Computed values

| Compound | Symmetry | System | Functional | Volume per atom [Å3/atom] |
|---|---|---|---|---|
| rhombohedral F6RbU | #148 | - | SevenNet-0 (machine-learned potential) | 19.2 |
| fcc Ar | Fm-3m | - | DFT-LDA | 30.0 |
| Sr4Te3S | Pm-3m | +1% uniaxial strain along [001] | GGA-PBEsol | 34.3 |
| monoclinic C4O6 | #14 | - | r2SCAN+D3(BJ) | 10.9 |
| rhombohedral Cr3Cu2SbSe8 | #166 | ferromagnetic alignment | AM05 | 20.9 |
| trigonal Ni3Pb4Pt2 | #156 | under 3 GPa pressure | GGA-PBEsol | 18.2 |
| Ca2FeRu3Si2P2 | Ima2 | - | GGA-PBEsol | 15.6 |
| NiIr5 | Cmmm | -1% biaxial strain in the (001) plane | PET-OMAD-S (machine-learned potential) | 13.4 |
| Hf4Fe4Cu2Rh2AlIn3 | Fmm2 | +0.5% biaxial strain in the (001) plane | GGA-PBEsol | 15.2 |
| orthorhombic C5H3At2N | #42 | - | HSE06+D3(BJ) | 16.2 |
| trigonal AcFeH6Li | #156 | -1.5% axial strain in the [0001] direction | HSE06 hybrid DFT | 9.8 |
| β-InSe | P63/mmc | - | rev-vdW-DF2 | 30.1 |